Simulation summary

With DFT-LDA, we obtain for wz-GaN:Zn,Hf with 8.33% Zn and 8.33% Hf as percentages of all cation sites ((0001) film, biaxial strain ε = +2%, one quasi-random cation arrangement in a Ga40Zn4Hf4N48 cell) (remark: not checked against measurements) a thickness coupling coefficient kt² of 6.4 %. With r2SCAN+rVV10, we obtain for the band of the C-C stretch of CH3 bonded to C (mixed with the rock of CH3 bonded to C; skeletal bend at C bonded to three C and N; the highest in wavenumber of 3 such; 4 modes per cell) at the reacting site after the step O-H* + Mo(NtBu)2(NMe2)2 → O-Mo(NtBu)2(NMe2)* + HNMe2 on SiO2(101) (α-cristobalite, 4.9 single silanols/nm²) (cell covering 1.6 square nanometres) (remark: the product may have lower forms) a ⟨d⟩ of the stretching bonds of 1.531 Å, a bond-projected interatomic force constant in Cartesian coordinates of 16.0 eV/Å² and a contrib. of named motion to band of 51 %. Calculations on aqueous-phase scission of the tin–oxygen bond in Sn(OH)2F-OSn(OH)3 (a molecular model for SnO2) by H3PO4 (pathway with the entering group first bound to the metal, at 1 M etchant with 3 more explicit waters) with ωB97M-V/SMD//B3LYP-D4 (remark: this method missed its lab check; rough, as its top isn't a saddle; the metal has fewer neighbors than in many solids, so may react far more easily than its film; the metal may hold too few waters; ωB97M-V's barriers on metals are below measured ones; forms with a further bridge, which can be much lower, were left out) yield a ΔG‡(25 °C, largest rise from reactants or any earlier minimum) of 63.6 kJ mol⁻¹ and a decadic logarithm of the Eyring–Polanyi rate per bond in s⁻¹ at 25 °C with etchant at 1 mol dm⁻³ of 1.6. Calculations on an F atom (in C4HF5; bonded to C; F-C 1.32 Å; one of 2 alike) of reacted hexafluorobutadiene (split into C4HF5 (with H from the slab, on N) and F (with no bond to the surface)) on AlN(0001), with NH2 on three in four of the top Al atoms and NH3 on the rest (coverage 1.00 per nm²) with HSE06 ΔSCF on r2SCAN+rVV10 geometries (remark: not checked against measurements; the slab has an unscreened polarization field; other products may be lower) yield a F 1s core-electron binding-energy shift relative to molecular C4F6 in the gas phase, F bound to C at 1.31 Å of -2.92 eV. With binary-encounter-Bethe (BEB) theory on G0W0 levels//ωB97X-D3(BJ), we obtain for gaseous RuS2 (name: ruthenium disulfide) (remark: not checked against measurements; a ground state's spin is unsure) an electron-impact ionisation rate coefficient for Maxwellian electrons at kT = 2 eV of 7.6e-16 m³/s, an electron-impact ionisation rate coefficient for Maxwellian electrons at kT = 3 eV of 5.1e-15 m³/s, an electron-impact ionisation rate coefficient for Maxwellian electrons at kT = 5 eV of 2.7e-14 m³/s and an electron-impact ionisation rate coefficient for Maxwellian electrons at kT = 10 eV of 1.2e-13 m³/s. With G0W0@r2SCAN + r2SCAN relaxation energies, we obtain for a Nb dopant on a B site (Nb_B) in zinc-blende BAs (remark: less sure for a partly filled d or f shell; a charge may not be stable; not converged with the cell's size; not checked against measurements) a (+2/+1) defect level above the top of the valence band of 0.12 eV and a (-1/-2) defect level above the top of the valence band of 2.05 eV. Calculations on the band of the rock of CH3 bonded to C (mixed with the twist of CH2 bonded to C and Zn; the higher in wavenumber of 2 such; one mode per cell) at the reacting site after the step O-SiMe3* + ZnEt2 → O-ZnEt* + SiMe3Et (earlier: SiMe3(NMe2) binds at O-H and loses NMe2 as HNMe2) on hydroxylated α-Al2O3(0001) surface with 15.3 bridging OH groups per nm² (cell covering 1.4 square nanometres) with r2SCAN+rVV10 (remark: not checked against measurements; the product may have lower forms) yield a surface-normal component of the infrared intensity per cell of 0.0 km/mol. With DFT (PBEsol), we obtain for anatase TiO2 co-doped with 2 Y and 1 Mo on Ti sites per 16 formula units (lowest-energy config. found, stress σ = 0, s.g. P1, ideal anatase axes a ≤ b) (remark: the same calculation in PBEsol on the r2SCAN+rVV10 structure missed its lab check) an ion-clamped dielectric constant in the a direction of 6.21, a bb component of the electronic dielectric tensor of 6.09 and a high-frequency dielectric constant along c of 5.67. Calculations on WF6 adsorbed on bare tetragonal SrTiO3(001) with TiO2 termination (molecular adsorption, coverage 0.83 nm⁻²) with RPBE-D3//r2SCAN+rVV10 (remark: not checked against measurements; the real surface's reconstruction is left out; at best metastable, as a reacted form is lower in r2SCAN+rVV10) yield an electronic adsorption energy ΔE_ads, exothermic negative of -1.64 eV. With ωB97M-V/SMD//B3LYP-D4, we obtain for the first activated complex formed as H3PO4 splits the zirconium–oxygen bond of Zr(OH)3-OZr(OH)3 (a cluster mimicking ZrO2) in aqueous solution (2 further explicit waters, etchant at 1 mol/L, a path on which the metal first binds the new group; at this point: Zr-O forms) a Wiberg index of the scissile Zr–O bond to the leaving group of 0.94, an IAO atomic charge at the Zr centre of 1.82 e, an IAO charge on the leaving O of -0.82 e and a Zr-O Wiberg bond order (forming bond) of 0.04. Calculations on solid Os(C5H4Br)(C5H5) (C5H4Br has SMILES Brc1ccc[cH-]1) (molecular crystal, P21/m symmetry, primitive-cell Z = 2, hypothetical structure with the Ru analogue as template) with rev-vdW-DF2 yield a calculated density of 3.037 g cm⁻³, a lattice parameter (unique axis) of 8.945 Å and a lowest zone-centre optical phonon wavenumber of 35 cm⁻¹. With r2SCAN+rVV10, we obtain for the reaction Hf-O + CH3OH → Hf-OCH3 + H-O of one molecule with one Hf-O bond in amorphous HfSiO4 network (cleavage of one 2 Å bond chosen for a low-lying transition state, between an attacked Hf bonded to 6 O and a leaving O bonded to 1 Si and 1 Hf with a bond angle of 164°) (remark: this method missed its lab check on reaction energies; a learned potential made the glass; other bonds change too; the search is unsure in glasses with a metal) an E(product) − E(empty glass) − E(free molecule) of -1.11 eV. Calculations on an isolated slab of 8 cation layers cleaved from bulk Fm-3m fluorite CeO2 parallel to (110) (42 Å² surface cell, 2 NH3 added to each of the top and bottom faces) with one-shot HSE06 on r2SCAN+rVV10 orbitals and geometries (remark: not checked against measurements; sensitive to the arrangement of H; the k-mesh can miss a band edge) yield an IP (average of both sides) of 4.78 eV. With r2SCAN meta-GGA, we obtain for ZrN in Fm-3m (in tension along [210], other stresses relaxed) an elastic strain energy per atom under a tensile strain of 15% of 226.7 meV atom⁻¹, an elastic strain energy per atom under a tensile strain of 17.5% of 283.1 meV atom⁻¹ and an elastic strain energy per atom under a tensile strain of 20% of 338.1 meV atom⁻¹. With binary-encounter-Bethe (BEB) theory on G0W0 levels//ωB97X-D3(BJ), we obtain for gaseous SiCl3(dmae) (name: trichloro(2-dimethylaminoethoxy)silane) (remark: not checked against measurements) an electron energy at the ionization cross section maximum of 74 eV. Calculations on an N atom (in a molecule with no bond to the surface; bonded to N and C) of intact adsorbed benzotriazole on Ru(0001), with a full layer of H in fcc hollows (coverage 0.99 per nm²) with RPBE ΔSCF on r2SCAN+rVV10 geometries (remark: not checked against measurements; a charge-transfer final state, so the main line may lie higher) yield a core-level N 1s binding-energy shift (relative to N bonded to N and C in gaseous benzotriazole, after adding the adsorbate-free surface's work function) of -1.50 eV. With r2SCAN+rVV10, we obtain for perovskite BaTiO3 with 1 C for Ti in 8 formula units (stress-free, space group R3m, pseudocubic axes a ≤ b ≤ c) (remark: this method missed its lab check; functionals give different forms of the perovskite cell; the cell is polar, so this may be a frozen ferroelectric's response) a soft-mode frequency along the a axis of 171 cm⁻¹, a soft-mode frequency ω_s in the b direction of 171 cm⁻¹, a frequency of the c-polarised soft phonon of 171 cm⁻¹, a soft-mode dielectric strength normalised to the sum over all polar phonons (E ∥ a) of 0.23, a fraction of the b-axis ionic permittivity due to the soft mode of 0.23 and a Δε_soft/ε_ion along c of 0.23. Calculations on the etch step NF3(g) → F (on 1 W) + NF2 (on 1 O) (NF3 breaking its N-F bond) on bare monoclinic WO3(001) (1.08 nm² cell) with r2SCAN+rVV10 yield a Bader charge of the reacting W atom at the transition state of 3.21 e, a Bader charge of the reacting O atom at the transition state of -0.80 e, a Bader charge of the reacting N atom at the transition state of 0.90 e and a Bader charge of the reacting F atom at the transition state of -0.61 e. Calculations on an O atom (bonded to 3 Ga; 3.43 Å from the defect) at an O vacancy (charge 0; the missing O was bonded to 3 Ga; nearest metals Ga at 2.1 Å, Ga at 2.1 Å, Ga at 2.3 Å, Ga at 3.0 Å and Ga at 3.2 Å) in amorphous Ga2O3 with r2SCAN meta-GGA (remark: such values missed their lab check; a learned potential made the glass) yield an oxygen-17 quadrupolar coupling C_Q of 6.34 MHz and an asymmetry parameter η of the electric field gradient tensor of 0.51. With DLPNO-CCSD(T)/CBS//B3LYP-D4 plus ωB97M-V/SMD solvation, we obtain for the nucleophilic cleavage by F⁻ of the Si–N bond in the Si(NH2)3-NH2 cluster model of Si3N4 in aqueous media (2 additional explicit H₂O, etchant at 1 mol L⁻¹, associative reaction path) (remark: this method missed its lab check; ωB97M-V's Si-N barriers are far below those from measured etch rates) a ΔG‡(25 °C, largest rise from reactants or any earlier minimum) of 68.8 kJ mol⁻¹ and a decadic logarithm of the Eyring–Polanyi rate per bond in s⁻¹ at 25 °C with etchant at 1 mol dm⁻³ of 0.7. Calculations on an Ir dopant on a Ga site (Ir_Ga) in α-GaN (charge +1, spin 1/2, about Cs symmetry, nucleus: Ga with 4 N at 1.93 to 1.99 Å, 3.19 Å from the atom with the most spin, mean of 2 alike) with PBEsol on HSE06 geometries yield a ⁶⁹Ga quadrupole coupling constant of 13.6 MHz and a spin-up minus spin-down electron count in the atom's Voronoi cell of 0.001 electrons. Calculations on a Si atom (bonded to N and 3 C) of intact adsorbed trimethyl(pyrrolidino)silane on bare (111)-oriented copper surface (coverage 0.67 × 10¹⁴ cm⁻²) with RPBE ΔSCF on r2SCAN+rVV10 geometries (remark: its lab check passed, but had no case like this) yield a Si 2p3/2 core-level binding energy (CLBE, Fermi-level reference, aligned to one measured peak) of 100.82 eV. Calculations on the band of the umbrella of CH3 bonded to Al (2 modes per cell) at the reacting site after the step O-H* + AlMe3 → O-AlMe2* + CH4 on amorphous InGaZnO4 with a surface OH density of 6.9 nm⁻² (cell covering 1.2 square nanometres) with DFT (PBEsol) (remark: not checked against measurements; one small patch, and a learned potential made the glass; the product may have lower forms) yield a surface-normal component of the infrared intensity per cell of 8.5 km/mol. Calculations on the reaction Ni(CH2CHCH2)(Cp)* → Ni(Cp)* + CH2CHCH2* on Si-terminated NiSi2(111) precovered with 5.2 I per nm² (1.15 nm² of surface per periodic cell) with harmonic transition-state theory on RPBE//rev-vdW-DF2 (remark: may be too fast, as any rise to the separated fragments isn't counted; the reactant is unbound in this method, so this means little) yield a base-10 logarithm of the forward reaction rate constant in s⁻¹ at 200 °C of 6.4, a base-10 logarithm of the forward reaction rate constant in s⁻¹ at 300 °C of 7.7 and a base-10 logarithm of the forward reaction rate constant in s⁻¹ at 400 °C of 8.5. Calculations on a Pt dopant on a Sn site (Pt_Sn) in tetragonal rutile SnO2 (charge +1, spin 1/2, about D2h symmetry, nucleus: Sn with 6 O at 2.06 to 2.07 Å, 4.77 Å from the atom with the most spin, mean of 4 alike) with PBEsol on HSE06 geometries (remark: the isotropic part lacks core polarization) yield a Fermi contact term of the ¹¹⁹Sn hyperfine interaction of 4.59 MHz and an anisotropic ¹¹⁹Sn hyperfine coupling constant b (A∥ = a + 2b) of -0.34 MHz. Calculations on the recoil ejection of F from the surface of initially clean Al(110) with 4.4 F atoms added per nm² (momentum imparted along the outward normal to the topmost atom, F, held to the surface by 1 F-Al bond, 0.90 nm² surface cell at 0 K) with r2SCAN+rVV10 on r2SCAN geometries (remark: the same calculation in r2SCAN missed its lab check on differences between elements' cohesive energies) yield an unrelaxed removal energy of neutral F (all atoms fixed) of 7.06 eV. With CCSD(T) with measured sublimation enthalpies, we obtain for the reaction Pt(acac)2(g) + 3/4 CH3CH2OH(g) → Pt(s) + 7/4 Hacac(g) + 3/4 CH3CHO(g) + 3/8 C2H4(g) + 1/2 CO(g) (Hacac: acetylacetone (enol), acac: acetylacetonate) an enthalpy of reaction at 298 K of -0.53 eV. Calculations on the Ge–Si complex (Ge_Y–Si_Y) in cubic Y2O3 in Ia-3, #206 (charge +2, C1 symmetry, local vibrational mode: the highest of 4 found about its light atoms, mainly a stretch of O-Si) with r2SCAN meta-GGA (remark: its lab check passed, but had no case like this) yield an isotopic shift Δν in the harmonic approximation (³⁰Si relative to ²⁸Si at the Si atom of the defect) of -8.5 cm⁻¹ and a harmonic wavenumber shift Δν for ¹⁸O-for-¹⁶O substitution at one oxygen atom 1.66 Å from the defect's silicon of -27.1 cm⁻¹. With HSE06 hybrid DFT, we obtain for interstitial carbon near the interfaces of SiO2 with the two polar faces of 4H-SiC (model 3) (1.3 Å inside the a-SiO2 layer from interface 1, the (0001) Si face of 4H-SiC, (1 O, 1 Si) bonding in the +2 charge state, (1 O, 2 Si) in the -2 charge state) (remark: one site in one model; one charge is only metastable; includes a wider rearrangement of the stack; this method missed its lab check) an optical charge-transition level from charge -2 to -1, relative to the 4H-SiC VBM of 2.65 eV, an E_rel (q: -2 → -1, after the vertical transition) of 0.76 eV and a ΔQ (-1/-2) of 1.7 amu^½ Å. Calculations on a single W adatom on Mo(110) with Au in a quarter of its top layer with r2SCAN+rVV10 (remark: the added element's arrangement is assumed) yield a shortest distance to an Mo atom at the transition state of the lowest-barrier hop of 2.30 Å, a perpendicular height at the transition state for the most favourable hop, referenced to the clean surface's highest atom of 1.23 Å, a Bader partial charge at the lowest-barrier hop's transition state of 0.13 e and a size of the adatom's Hirshfeld spin moment at the activated state of the easiest hop of 0.00 Bohr magnetons. Calculations on the fourth transition state in the aqueous cleavage of the Si-N bond of Si(NH2)2F-N(SiH3)2 (a cluster model of silicon nitride) by H3PO4 with H3O⁺ (3 further explicit waters, etchant at 1 mol/L, its parts already together, associative path; at this point: H transfer) with B3LYP-D4/C-PCM yield a silicon–nitrogen separation along the bond to the leaving group of 1.812 Å and a magnitude of the unstable-mode frequency of 278 cm⁻¹. Calculations on the reaction [TeO(OH)2(H2O)] + C4H6O6 ⇌ [Te(C4H4O6)(OH)2] + 2 H2O in aqueous solution (ligand, in any protonation state: L-tartrate) with DLPNO-CCSD(T)/CBS//B3LYP-D4 plus ωB97M-V/SMD solvation with no outer waters (remark: not checked against measurements, and ωB97M-V/SMD's mean absolute error on binding constants is 9.3 log units) yield a base-10 logarithm of the equilibrium constant at 25 °C of 6.1.